First-principles data

## amorphous In-Ga oxide (In:Ga = 2:1), O atom (bonded to 2 In and 1 Ga; 2.65 Å from the defect) at an O vacancy (charge +2; the missing O was bonded to 1 In and 2 Ga; nearest metals Ga at 2.1 Å, In at 2.2 Å, Ga at 2.6 Å, Ga at 2.8 Å and In at 3.6 Å)
DFT (r2SCAN) results
remark: such values missed their lab check; a learned potential made the glass; includes a lasting rearrangement of the glass; the sign means little, as η is near 1
¹⁷O quadrupolar coupling constant C_Q: -4.82 MHz
asymmetry ηQ of the quadrupole coupling tensor: 0.95

## first intermediate in the aqueous cleavage of the Si-N bond of Si(OSiH3)3-NHSiH3 (a cluster model of silicon oxynitride) by F⁻ with NH4⁺, 3 further explicit waters, etchant at 1 mol/L, its parts already together, associative path; at this point: adduct
B3LYP-D4/C-PCM results
Si–N distance to the leaving group: 1.742 angstrom
new Si–F bond length: 1.793 angstrom
∠(new bond, bond to LG): 89 deg

## β-Si3N4(0001) with 6.0 Cl and 6.0 NH per nm², etch step (*N)2(*NH)SiCl + HCl(g) + H2O(g) → (*N)(*NH)SiCl2 + *NH + H2O(g) (HCl breaking the Si-N back bond (to *N), with H2O as the proton's relay), 1.50 nm² cell
HSE06-D3(BJ)//r2SCAN+rVV10 results
remark: not checked against measurements
total adsorption energy of the two co-adsorbed reactants (negative for exothermic adsorption): -0.59 eV
ΔE on going from isolated reactants to isolated products at the preferred site among those tested: 1.02 eV

## rhombohedral perovskite lanthanum aluminate, F-for-O substitution adjacent to H at an interstitial site, charge 0, C1 symmetry, local vibrational mode: the highest of 3
DFT (r2SCAN) results
change in harmonic wavenumber upon deuteration at the defect's H site: -415.0 cm^-1
harmonic H/D frequency ratio with the defect's H replaced by D: 1.397

## silica (SiO2) in P4_12_12, tetragonal α-cristobalite, [100] shear on (011) planes, relaxed in all other stresses
RPBE results
Cauchy shear stress at 21% shear strain: 6.99 GPa
Cauchy shear stress at 24.5% shear strain: 8.08 GPa
Cauchy shear stress at 28% shear strain: 9.17 GPa
Cauchy shear stress at 31.5% shear strain: 10.3 GPa
Cauchy shear stress at 35% shear strain: 11.5 GPa
Cauchy shear stress at 38.5% shear strain: 12.7 GPa

## transition state of the gas-phase ligand exchange Mo(N(CH3)2)4 + SiH2I2 → Mo(N(CH3)2)3I + SiH2IN(CH3)2, S = 0 pathway, step 2 of 2
ωB97X-D3(BJ) results
Si–N separation for the bond created by the reaction: 1.89 angstrom
Si-N MBO (bond formed on reaction): 0.74

## one Pt adatom at the triangular-microfaceted B step of the Zr(0001) surface
transition-state theory on r2SCAN+rVV10 with PBEsol's prefactor results
remark: this method missed its lab check on barriers; the slab's magnetism may be an artefact; the prefactor is assumed, and may be tenfold off
exchange rate per path for step descent at 25 °C: 49000 s⁻¹
exchange rate per path for step descent at 100 °C: 1.7e+06 s⁻¹
exchange rate per path for step descent at 250 °C: 9.8e+07 s⁻¹
exchange rate per path for step descent at 400 °C: 9.3e+08 s⁻¹

## NbN in P-6m2, Zn migration by the vacancy mechanism, on N's site, paired with a vacancy of N
DFT (r2SCAN) results
remark: this method missed its lab check
activation energy for diffusion with a frozen-in vacancy concentration: 2.50 eV

## chlorine diffusion along the (001) Σ5 twist boundary in fcc Rh
DFT-PBEsol results
remark: the same calculation in r2SCAN missed its lab check
Ea along [310], with any defect formation energy included: 1.92 eV
Ea along [-130], with any defect formation energy included: 1.94 eV

## aqueous [Te(H2PO4)(OH)3], seesaw, singlet, ligand bound by 1 phosphoryl O, protonated at phosphoryl O ×2; ligand, in any protonation state: phosphate
B3LYP-D4/C-PCM with no outer waters results
Te–O bond length to the phosphoryl donor: 2.201 angstrom
shortest Te–O(hydroxide) distance: 1.970 angstrom
longest Te–OH bond length: 1.999 angstrom

## 2H-MoS2 in P63/mmc, N on S's site next to Ti on Mo's site, 2H polytype, at the measured lattice, charge -1, Cs symmetry, atom: the defect's N, with 1 Ti and 2 Mo as neighbours
DFT (r2SCAN) results
highest single-atom vibrational wavenumber with all other atoms frozen: 594 cm^-1
Einstein-oscillator wavenumber ν̃_E for one atom vibrating along its second-stiffest axis in an otherwise rigid lattice: 533 cm^-1
ν̃_E (softest axis, all other atoms fixed): 504 cm^-1

## cubic boron arsenide, C-for-As substitution adjacent to H at an interstitial site, charge -1, C3v symmetry, local vibrational mode: the 7th highest of 7 found about its light atoms, 2-fold degenerate, in a phonon gap
DFT (r2SCAN) results
remark: further local modes may be missing
mode kinetic energy fraction on the defect C: 0.31
fraction of the mode's kinetic energy on a B atom 1.64 Å from the defect's C atom (largest fraction among 3 such atoms): 0.18
fraction of the mode's kinetic energy on a B atom 1.64 Å from the defect's C atom (2nd largest fraction among 3 such atoms): 0.18
fraction of the mode's kinetic energy on a B atom 1.64 Å from the defect's C atom (3rd largest fraction among 3 such atoms): 0.18

## clean AlN(000-1)-(2×2) surface with Al adatoms, reaction Al(CH3)3(g) → Al(CH3)2* + CH3* (dissociative adsorption; Al(CH3)2 goes to the N rest atom and CH3 to the Al adatom) at an adatom and the nearest rest atom (bare Al and bare N), surface supercell of 1.00 nm²
HSE06-D3(BJ)//r2SCAN+rVV10 results
remark: r2SCAN+rVV10 missed its lab check on barriers; other bonds change too
barrier for the reverse reaction: 2.12 eV

## a single Mn adatom on Pt(111) under 1.5% of biaxial tension
DFT-PBEsol results
remark: the same calculation in r2SCAN+rVV10 missed its lab check on metal adatoms
adatom binding energy relative to the free atom (negative = bound): -4.427 eV

## amorphous InGaZnO4 with 6.9 OH per nm², loss peak (mostly the antisymmetric deformation of CH3 bonded to N; the lower in wavenumber of 2 such) in the infrared difference spectrum (after less before, reacting groups only, field normal to the surface, 20 cm-1 line width) of the step O-H* + O-SiMe2(NMe2)* → (O)2SiMe2* + HNMe2 (earlier: SiMe2(NMe2)2 binds at O-H and loses NMe2 as HNMe2), 1.2 nm² cell
r2SCAN+rVV10 results
remark: not checked against measurements; one small patch, and a learned potential made the glass; the product may have lower forms
IIR lost per cell (one line of equal height): 3.1 km/mol

## zinc blende Zn0.67Mg0.33O with Sc on 4.17% of the cation sites and compensating vacancies on 2.08% of the cation sites, stress-free, one quasi-random Zn29Mg16Sc2O48 cell
r2SCAN+rVV10 results
average Bader charge per Zn atom: 1.26 e
average Bader charge per Mg atom: 1.73 e
average Bader charge per Sc atom: 2.01 e
average Bader charge per O atom: -1.43 e

## a single S adatom on bare WC(0001), ending in W
transition-state theory on r2SCAN+rVV10 results
remark: this method missed its lab check on barriers
adatom hop rate per path along the easy diffusion direction at 25 °C: 0.031 s⁻¹
adatom hop rate per path along the easy diffusion direction at 100 °C: 24 s⁻¹
adatom hop rate per path along the easy diffusion direction at 250 °C: 46000 s⁻¹
adatom hop rate per path along the easy diffusion direction at 400 °C: 3e+06 s⁻¹

## CH2CH(ads) → C2H2(ads) + H(ads) on Al/Cu-terminated θ-CuAl2(101)
optB88-vdW//rev-vdW-DF2 results
remark: the same calculation in rev-vdW-DF2 missed its lab check
Ea from the adsorbed reactant: 1.21 eV

## B3-type Al0.67Sc0.33N with cation-site occupancies of 2.08% Ca and 2.08% Ti, no applied stress, one SQS realization with cell contents Al30Sc16TiCaN48
DFT (r2SCAN) results
remark: not checked against measurements
energy difference from the wurtzite phase, E − E_wurtzite: 116.7 meV per formula unit

## gas-phase addition TS for VOCl3 + BCl3 → V(BCl2O)Cl4, S = 0 pathway, step 2 of 2
ωB97X-D3(BJ) results
magnitude of the imaginary wavenumber: 206 cm^-1
sum of Hirshfeld atomic charges Σq over the fragment from reactant 1: 0.03 e

## Cd1 Mg3 Te4 in P-43m, Fe-for-Cd substitution, atomically ordered alloy
r2SCAN+rVV10 results
unpaired electron count at charge +1: 5
unpaired electron count at charge 0: 4
unpaired electron count at charge -1: 3
on-site magnetic moment of Fe in the +1 charge state, integrated over the PAW sphere: 3.65 Bohr magnetons
on-site magnetic moment of Fe in the 0 charge state, integrated over the PAW sphere: 3.44 Bohr magnetons
on-site magnetic moment of Fe in the -1 charge state, integrated over the PAW sphere: 2.77 Bohr magnetons

## Ge(100)-(2×1), with one Br on each dimer atom, etch step (*Ge)2(*GeBr)GeBr + H2O(g) → (*Ge)2(*GeBr)Ge(OH) + HBr(g) (H2O replacing Br), 1.28 nm² cell
RPBE//r2SCAN+rVV10 results
remark: r2SCAN+rVV10 missed its lab check on barriers
E(TS) − E(adsorbed reactants): 1.08 eV
barrier height relative to the separated reactants: 1.25 eV
backward barrier from the surface-bound products: 0.72 eV
maximum energy increase from any state to any later state along the reaction path, counting desorption: 1.25 eV

## Ge4SeS3 in P-1, F on Se's site, an ordered alloy, with the pure elements as reservoirs
r2SCAN+rVV10 with HSE06 band edges results
remark: not checked against measurements
defect formation energy at mid-gap: -1.56 eV
favoured charge state with the Fermi energy at the middle of the band gap: 1 e

## Ru(0001)-(2×2) with 0.25 ML of O in hcp sites, C atom (bonded to 3 H and Si) of intact adsorbed SiMeCl3, surface concentration Γ = 0.99 nm⁻²
r2SCAN ΔSCF on r2SCAN+rVV10 geometries results
remark: not checked against measurements; at best metastable, as a reacted form is lower
core-level C 1s binding-energy shift (relative to C bonded to 3 H and Si in gaseous SiMeCl3, after adding the adsorbate-free surface's work function): -0.93 eV
initial-state part of the C 1s shift (relative to C bonded to 3 H and Si in gaseous SiMeCl3, after adding the adsorbate-free surface's work function): 0.60 eV
final-state (screening) part of the C 1s shift (relative to C bonded to 3 H and Si in gaseous SiMeCl3, after adding the adsorbate-free surface's work function): -1.53 eV

## monoclinic HfO2 in P21/c, Mg on Hf's site next to Ti on Hf's site, net spin 0 μB at charge 0 and 1 μB at charge -1, in a metastable form at charge -1
DD-r2SCAN results
remark: one charge is never the lowest (negative U)
total mass-weighted distortion ΔQ (0/-1): 1.72 amu^½ Å
maximum atomic displacement between charge states 0 and -1: 0.16 angstrom

## 2H-WS2 (P63/mmc) with Sb on 1% of the S sites (3.7×10²⁰ cm⁻³), bulk layered crystal, periodic array of neutral dopants, at the undoped r2SCAN+rVV10 lattice, no spin-orbit coupling
LAK on r2SCAN+rVV10 geometries results
remark: not checked against measurements
EF depth below EV (undoped host in the RBA, same hole density p): 0.277 eV
Fermi-level density of states N(EF) for the same number of holes in rigid host bands: 2.1e+21 per eV per cm³

## the reaction Co(CO)3(NO)* → Co(CO)3* + NO* on Al/Co-terminated CoAl(110) precovered with 2.2 CH3CH(CH2)CH3 per nm², 0.91 nm² cell
harmonic transition-state theory on optB88-vdW//rev-vdW-DF2 results
remark: the same calculation in rev-vdW-DF2 missed its lab check on clean surfaces' barriers; an adsorbed state may be short-lived; it may split as it lands; the layer rearranges into a higher form than its reference, and a lower one may exist; the barrier may be far too high, as the top wasn't joined to the reactant; no saddle, as the path falls straight to the products; may be too fast, as any rise to the separated fragments isn't counted
log10(k1/s⁻¹), forward step, T = 200 °C: 8.2
log10(k1/s⁻¹), forward step, T = 300 °C: 8.9
log10(k1/s⁻¹), forward step, T = 400 °C: 9.4

## C-type yttrium oxide, F-for-O substitution adjacent to a N-for-O substitution, charge +1, spin 1/2, about C1 symmetry, nucleus: O with 4 Y at 2.26 to 2.35 Å, 3.02 Å from the atom with the most spin
hybrid DFT (HSE06) results
principal component of A(¹⁷O) with the smallest absolute value: -4.57 MHz
intermediate-magnitude principal value of the ¹⁷O hyperfine tensor: -4.60 MHz
oxygen-17 hyperfine interaction tensor eigenvalue farthest from zero: -20.4 MHz
core-polarisation term of the isotropic ¹⁷O HFCC: 4.30 MHz

## Si0.5Ge0.5(100)-(2×1), with one Cl on each dimer atom, etch step (*Ge)(*Si)(*SiCl)GeCl + Cl(g) → (*Ge)(*SiCl)GeCl2 + *Si• (Cl• breaking the Ge-Si back bond, from the Ge side), at a site where one Ge atom starts bonded to Cl at 2.16, Si at 2.41, Si at 2.47, Ge at 2.44 Å, 1.22 nm² cell
HSE06-D3(BJ)//r2SCAN+rVV10 results
remark: not checked against measurements; one random arrangement of the alloy; without the halogen atom's spin-orbit coupling
E_ads of the reactant prior to reaction (more negative = stronger binding): -0.22 eV

## perovskite CaTiO3 with 1 K on the Ca site and 1 Nb on the Ti site in 8 formula units, one special quasirandom structure, stress-free, space group P1
r2SCAN+rVV10 results
remark: not checked against measurements
CN_eff(K): 9.7
maximum displacement of potassium atoms from their ideal sites: 0.05 angstrom
average bond length dav of Ti: 1.950 angstrom
length of the shortest bond to any titanium atom: 1.848 angstrom
CN_eff(Ti): 5.8
maximum displacement of titanium atoms from their ideal sites: 0.11 angstrom

## β-Mo2N, clean (001) surface, ordered monolayer of the amine C18H39N (R-NH2 → RNH2*, R = octadecyl), coverage 3.69 molecules nm⁻², 2 per surface cell
rev-vdW-DF2 results
remark: not checked against measurements; r2SCAN+rVV10's magnetism here may be an artefact
bare-substrate work function: 4.13 eV

## hydroxylated β-Ga2O3(010), with 5.8 terminal OH and 5.8 bridging OH per nm², surface Ga atom (bonded to 4 O, and to O of the adsorbate; 1.9 Å below the adsorbate-free surface's top heavy atom) beside the adsorbed product of the step OH* + MeSO3H → O3SMe* + H2O, coverage 0.73 per nm²
r2SCAN on r2SCAN+rVV10 geometries results
remark: the product may have lower forms
Bader atomic charge q(Ga) in the electronic ground state: 1.99 e
q_Bader(Ga) with the core hole (hole charge included): 2.39 e